Simulation summary

We ran rev-vdW-DF2 on Al(acac)(CH3)2 adsorbed on Mo(111) (acac: acetylacetonate) and found that its adsorbate Al–O bond length is 1.83 Å.
When arsenic incorporated on the nitrogen sublattice in α-gallium mononitride (charge +1, spin 1/2, about C1 symmetry, nucleus: Ga with 3 N at 1.92 to 1.93 Å and 1 As at 2.28 Å, 2.28 Å from the atom with the most spin) is calculated with r²SCAN on HSE06 geometries, the nuclear quadrupole coupling constant (NQCC) of gallium-69 is 13.4 MHz and the Voronoi atomic spin population ρ is 0.003 electrons.
When 1-octanethiol adsorbed on clean (111) facet of Cu (supercell area of 1.48 nm²) is calculated with transition-state theory on r²SCAN+rVV10, the Arrhenius Ea for molecular desorption at 250 °C is 1.61 eV, the log10 of the pre-exponential factor for molecular desorption in s⁻¹ at 250 °C is 19.1, the decadic logarithm of the molecular desorption rate constant in s⁻¹ at 150 °C is -0.1, the decadic logarithm of the molecular desorption rate constant in s⁻¹ at 250 °C is 3.6, the decadic logarithm of the molecular desorption rate constant in s⁻¹ at 350 °C is 6.1 and the decadic logarithm of the molecular desorption rate constant in s⁻¹ at 450 °C is 7.8.
We ran RPBE//rev-vdW-DF2 on Si2H6* on Rh(111) at an acac precoverage of 1.9 nm⁻² (1.57 nm² cell, acac: acetylacetonate) (remark: the same calculation in rev-vdW-DF2 missed its lab check on clean surfaces; an adsorbed state may be short-lived; only a state on top of the layer, and a chemisorbed one may have been missed; it may split as it lands) and found that its energy of adsorption (negative = exothermic) is 0.26 eV.
We ran RPBE//r²SCAN+rVV10 on the reaction Al* + 3 F* + 3 CH4(g) → Al vacancy + Al(CH3)3(g) + 3 HF(g) at a top Al atom (originally bonded to 2 O and 2 F) on amorphous Al2O3 with 7.2 F per nm² (1.11 nm² cell) (remark: r2SCAN+rVV10 missed its lab check on which materials etch; one patch of a glass that a learned potential made; the surface is metastable, as it has a lower form) and found that its overall ΔE per removed atom is 7.36 eV.
When the hydrolysis of the Si-Si bond in Si(OH)3-SiH3 (a cluster model of silicon) in aqueous solution (1 further explicit water, in pure water, associative path) is calculated with LC-ωPBE-D3(BJ)/SMD//B3LYP-D4 (remark: this method missed its lab check), the Gibbs free energy barrier at 25 °C (largest rise from the reactants or any preceding minimum) is 129.5 kJ/mol and the base-10 logarithm of the per-bond Eyring rate (s⁻¹) in neat water at 25 °C is -9.9.
We ran HSE06+D3(BJ)//r²SCAN+rVV10 on a 2-atom Cu nanocluster on β-Si3N4(10-10) whose surface holds 4.5 NH2 and 4.5 NH per nm² (without surface reaction) (remark: the same calculation in r2SCAN+rVV10 missed its lab check; may include a change of the surface itself; an atom lies within the surface) and found that its energy of the heaped or upright form less the flat-lying form is 0.08 eV.
When a vacant oxygen site complexed with magnesium incorporated on the hafnium sublattice in ferroelectric orthorhombic hafnium(IV) oxide (lowest-energy structure taken separately for each charge) is calculated with hybrid DFT (HSE06) (remark: the supercell may bias an open shell's anisotropy; not checked against measurements), the (0/-1) charge transition level above the VBM at -1.5% hydrostatic volume change is 4.505 eV, the (0/-1) charge transition level above the VBM at +1.5% hydrostatic volume change is 4.503 eV, the CTL (0/-1) referenced to the valence band edge, -2% in-plane biaxial strain on (001) is 4.536 eV, the CTL (0/-1) referenced to the valence band edge, +2% in-plane biaxial strain on (001) is 4.475 eV, the (0/-1) charge transition level above the VBM at -1% strain under uniaxial stress along [100] is 4.494 eV and the (0/-1) charge transition level above the VBM at +1% strain under uniaxial stress along [100] is 4.512 eV.
We ran DFT (r2SCAN) on titanium atom replacing aluminum at the Σ3 [1-10](112) symmetric tilt grain boundary in RuAl of CsCl type (on an Al site at a distance of 1.4 Å from the grain boundary plane, 1 solute atom per 0.87 nm² of boundary) (remark: not checked against measurements; the host has moments that may be an artifact) and found that its impurity segregation energy with respect to a substitutional lattice site in bulk RuAl (negative if bound) is 0.15 eV.
We ran DFT (r2SCAN) on an O atom (bonded to 1 In, 1 Ga and 1 Zn; 2.75 Å from the defect) at interstitial H (charge +1; as a hydroxyl; nearest metals Zn at 2.4 Å, Ga at 2.4 Å, In at 2.4 Å, Ga at 2.8 Å and In at 2.8 Å) in amorphous indium gallium zinc oxide with an atomic ratio of In:Ga:Zn = 1:2:1 (remark: such values missed their lab check; a learned potential made the glass) and found that its oxygen-17 quadrupolar coupling C_Q is 5.54 MHz and its quadrupole asymmetry parameter η is 0.40.
We ran harmonic transition-state theory on RPBE//rev-vdW-DF2 on the reaction Ir(acac)* + H* → Ir* + Hacac* on Ir(111) (Hacac: acetylacetone (enol), acac: acetylacetonate) (remark: only an estimate, as no saddle converged) and found that its log10 of the forward rate constant in s⁻¹ at 200 °C, per site at unit coverages is -1.7, its log10 of the forward rate constant in s⁻¹ at 300 °C, per site at unit coverages is 1.0, its log10 of the forward rate constant in s⁻¹ at 400 °C, per site at unit coverages is 3.0 and its log10 kb (s⁻¹ per site, unit coverages) at 300 °C is 10.0.
When a substitutional tungsten impurity in diamond (carbon) (lowest-energy structure taken separately for each charge) is calculated with hybrid DFT (HSE06), the ΔV_rel (q = -1, EF = EV) is 15.3 Å³, the relaxation volume for q = -1, EF at the CBM is 14.4 Å³, the (dE_f/dε_∥)_min over orientations, (001) biaxial strain, tension positive, q = -1, EF = E_VBM is -821 meV/%, the maximum dE_f/dε over defect orientations for biaxial tensile strain in the (001) plane, q = -1, EF at the VBM is -726 meV/%, the strain sensitivity of the defect formation energy under [110] uniaxial tensile stress, signed minimum over orientations (q = -1, Fermi level at VBM) is -407 meV/% and the max ∂E_form/∂ε for [110] uniaxial stress, tension positive, maximum taken over orientations, charge state q = -1, εF = VBM is -359 meV/%.
When CH3CH2OH* decomposition to CH3CHOH* + H* over Ru(0001) in the presence of coadsorbed ethylcyclopentadienyl (EtCp) at 1.9 nm⁻² (A = 1.59 nm²) is calculated with r²SCAN+rVV10//rev-vdW-DF2 (remark: the same calculation in rev-vdW-DF2 missed its lab check on clean surfaces' barriers), the reaction barrier measured from the adsorbed reactant is 1.01 eV, the ETS − E(separately adsorbed products) is 1.26 eV and the ETS − E(gas-phase reactant) is 0.17 eV.
We ran r²SCAN+rVV10 on rescaled rev-vdW-DF2 geometries on outward diffusion of H at the ferromagnetic Ni(111) surface (initial state: most stable subsurface site down to 2.15 Å, final state: most stable surface site, 2.1 H atoms nm⁻²) and found that its overall activation energy (no ZPE) is 0.07 eV.
When a regular Si-O bond near the interface of nitrided SiO2 on 4H-SiC(11-20) (0.7 Å into the amorphous SiO2 from interface 1, total charge 0, reaction: Si-O + H2O → Si-OH + H-O) is calculated with HSE06 + transition-state theory with a kT/h prefactor (remark: one path at one site in one model; may include a change elsewhere in the stack; not checked against measurements), the log10 of the zero-point-energy-corrected forward reaction frequency in Hz (s⁻¹) at 125 °C is -1.5, the log10 of the zero-point-energy-corrected forward reaction frequency in Hz (s⁻¹) at 400 °C is 4.6, the decadic logarithm of the ZPVE-corrected rate constant of the reverse reaction in s⁻¹ at 125 °C is 11.0 and the decadic logarithm of the ZPVE-corrected rate constant of the reverse reaction in s⁻¹ at 400 °C is 12.0.
When SiClCH3* → SiCH3* + Cl* on the Si-terminated Mo3Si(110) surface is calculated with rev-vdW-DF2 (remark: not checked against measurements), the energy of reaction with all species adsorbed separately is 0.00 eV.
We ran ωB97M-V//ωB97X-D3(BJ) on gaseous V(OMe)2 (name: dimethoxovanadium) and found that its V 3d component of the MO emptied upon vertical ionization is 54 %, its V 4s component of the MO emptied upon vertical ionization is 42 % and its RMS radius of the orbital vacated by vertical ionization is 1.4 Å.
When the loss of Br⁻ from CoBr(CO)2 on gas-phase electron attachment to leave neutral Co(CO)2 is calculated with PBE0-D3(BJ)//ωB97X-D3(BJ) (remark: not checked against measurements; the double hybrid and the other functionals disagree), the reaction threshold energy from thermochemistry at 0 K is 0.14 eV.
When a surface Ga atom (bonded to 4 O, and to O of the adsorbate; 2.2 Å below the adsorbate-free surface's top heavy atom) beside intact adsorbed MoO2Cl2 on clean amorphous InGaZnO4 (adsorption density 0.86 nm⁻²) is calculated with PBEsol ΔSCF on r²SCAN+rVV10 geometries (remark: its lab check passed, but had no case like this; one small patch, and a learned potential made the glass; partly dissociated, with a bond stretched by over 18%; its calibration, in a metal, may not carry over; at best metastable, as a reacted form is lower), the Ga 2p3/2 core-electron binding energy (CEBE) from the adsorbate-free substrate's vacuum level on a scale anchored to one measured line is 1123.33 eV.
When wurtzite-type Al0.75Sc0.25N with yttrium substituted on 4.17% of the cation sites (0 GPa, Al34Sc12Y2N48 quasirandom supercell, single configuration, one polar domain) is calculated with DFT (r2SCAN) (remark: not checked against measurements), the stiffness coefficient C11 is 313 GPa, the stiffness coefficient C12 is 144 GPa, the stiffness coefficient C13 is 126 GPa, the stiffness coefficient C33 is 242 GPa and the stiffness coefficient C44 is 100 GPa.
When the reaction O-H* + Hf(NMe2)4 → O-Hf(NMe2)3* + HNMe2 (with further changes of bonds; Hf(NMe2)4 = tetrakis(dimethylamido)hafnium) on TiN(111), with a full layer of O in the places of the next N, and H on one O in three (0.93 nm² cell) is calculated with optB88-vdW//r²SCAN+rVV10 (remark: not checked against measurements; other bonds change too), the energy of the separated products relative to the separated reactants is -3.23 eV.
We ran DFT (r2SCAN) on a free-standing 0.84 nm thick (001) film of NiSi in Pnma (12 atomic layers, both faces Si-terminated and cut 0.59 Å above the next Ni layer, with 5.9 F atoms/nm² adsorbed in an ordered layer on the top face) and found that its adsorption height of F relative to the highest film atom is 1.58 Å and its closest contact distance from adsorbed fluorine to any silicon atom is 1.61 Å.
We ran B2GP-PLYP-D3(BJ)//ωB97X-D3(BJ) on gaseous AlMe2F (name: fluorodimethylaluminium) and found that its VIE is 10.25 eV and its adiabatic ionization energy (AIE) is 9.56 eV.
When gaseous Hf(OSi(NH2)3)(CH3O)2Cp is calculated with ωB97X-D3(BJ), the dipole moment is 1.48 D.
When interstitial germanium in diamond cubic elemental silicon (charge +1, spin 1/2, about C3v symmetry, nucleus: Si with 4 Si at 2.38 to 2.40 Å and 1 Ge at 2.71 Å, 2.71 Å from the atom with the most spin) is calculated with r²SCAN on HSE06 geometries (remark: this charge is never the stable one; probably depends on the cell's size), the Voronoi atomic spin population ρ is 0.022 electrons.
We ran rev-vdW-DF2 on adsorbed C2H2 on Co/Si-terminated CoSi(100) and found that its nearest surface Si distance from adsorbate C is 1.85 Å, its nearest surface Co distance from adsorbate C is 1.99 Å, its maximum C–H bond distance in the adsorbate is 1.10 Å and its carbon–carbon bond length in the adsorbate is 1.41 Å.
We ran RPBE//rev-vdW-DF2 on Mo(NH3)I on Mo/N-terminated β-Mo2N(001) (remark: the same calculation in rev-vdW-DF2 missed its lab check) and found that its formation energy w.r.t. Mo(s) + HI(g) + NH3(g) + H2(g) is -0.86 eV.
When the initial uptake of dichlorobis(cyclopentadienyl)hafnium with no inhibitor on a-Si3N4 (4.3 NH2/nm², 4.3 NH/nm²) vs. a-SiO2 (4.1 OH/nm²) (at 10 Pa precursor) is calculated with transition-state theory on HSE06-D3(BJ)//r²SCAN+rVV10 (no better than guessing on published processes) (remark: r2SCAN+rVV10 missed its lab check on sticking probabilities; first steps on ideal surfaces, not a film's selectivity; one patch of a glass that a learned potential made; the reference surface relaxed to a lower form; the slab has a lower form; this approach missed its lab check on selectivity; uptake on SiO2 may be too low), the lg of the rate of uptake on Si3N4 divided by the rate of uptake on SiO2, T = 250 °C is -2.7 and the lg of the rate of uptake on Si3N4 divided by the rate of uptake on SiO2, T = 350 °C is -1.7.
We ran r²SCAN-D4/SMD//B3LYP-D4 on Si-O bond breaking by H2O in the water-solvated Si(OSiH3)3-OH cluster model of SiO2 (in neat water with 3 additional explicit waters, associative route) (remark: this method missed its lab check; the change with temperature is unreliable) and found that its base-10 logarithm of the per-bond Eyring rate (s⁻¹) in neat water at 80 °C is 1.1 and its base-10 logarithm of the per-bond Eyring rate (s⁻¹) in neat water at 160 °C is 1.5.
We ran DFT (r2SCAN) on tungsten incorporated on the indium sublattice complexed with carbon incorporated on the oxygen sublattice in bixbyite diindium trioxide (charge +3, C1 symmetry, local vibrational mode: the highest of 2 found about its light atoms, mainly a stretch of W-C) and found that its kinetic energy distribution (KED) fraction for the C atom in the defect is 0.83, its fractional contribution to the kinetic energy of the mode from one oxygen atom located 1.52 Å from the defect carbon is 0.07, its fraction of the mode's kinetic energy on a W atom 1.91 Å from the defect's C atom is 0.03 and its angle between ⟨111⟩ and the displacement of the defect C atom is 23 degrees.
When Si-Si cleavage by HF2⁻(aq) in SiGe modeled as the Si(GeH3)2(OH)-SiH3 cluster (3 additional explicit water molecules, 1 M etchant, associative mechanism) is calculated with PBE0-D3(BJ)/SMD//B3LYP-D4 (remark: this method missed its lab check; the vibrations don't confirm a saddle), the TS3 free energy referenced to the free reactants (H transfer, 25 °C) is 74.0 kJ/mol.
We ran hybrid DFT (HSE06) on interstitial molybdenum in In4AsP3 in P-43m (ordered alloy) (remark: a lower state may be missing; less sure for a partly filled d or f shell; a charge may not be stable; this method missed its lab check) and found that its (4+/3+) defect level above the top of the valence band is 0.01 eV, its (4+/3+) defect level below the bottom of the conduction band is 1.14 eV, its (3+/2+) defect level above the top of the valence band is 0.27 eV, its (3+/2+) defect level below the bottom of the conduction band is 0.87 eV, its (2+/+) defect level above the top of the valence band is 0.78 eV and its (2+/+) defect level below the bottom of the conduction band is 0.36 eV.